4H-SiC, substitutional Hg on the Si site, 4H polytype, charge 0, spin 1, on the hexagonal site of Si, about Cs symmetry, nucleus: Si with 4 C at 1.86 to 1.89 Å, 3.8 Å from the atom with the most spin, mean of 2 alike
functional: PBEsol on HSE06 geometries
local spin population from Voronoi analysis: 0.016 electrons

baddeleyite-type HfO2, complex formed by substitutional Al on the Hf site and a Cu interstitial defect, charge +1, spin 1/2, about C1 symmetry, nucleus: Cu with 5 O at 1.90 to 2.30 Å, 1 Al at 2.49 Å and 1 Hf at 2.69 Å, part of the defect and with the most spin
functional: DD-PBE0 on HSE06 geometries
local spin population from Voronoi analysis: 0.653 electrons

HfZrO4 in Pc, No. 7, substitutional Ag on the Hf site, polar orthorhombic phase, Hf and Zr in alternate (001) planes, charge -2, spin 1/2, about C1 symmetry, nucleus: Hf with 7 O at 2.05 to 2.26 Å, 3.7 Å from the atom with the most spin
functional: DD-PBE0 on HSE06 geometries
local spin population from Voronoi analysis: 0.002 electrons